orthorhombic HfRuGe in Ima2
functional: r²SCAN
density of states within about 0.4 eV of the Fermi level: 0.344 states/eV per atom
energy relative to the P-62m structure: -15.76 meV/atom